Simulation summary

At the r²SCAN level, a thin film exposing the (0001) face of EuHg$_{3}$ (about 8 Å thick, with La for the outermost Eu) shows a WF of 3.7 eV.